| crystal | symmetry | system | method | V/N [Å³ per atom] |
|---|---|---|---|---|
| hexagonal VTaC2 | P-6m2 | at a pressure of 3 GPa | RPBE | 10.2 |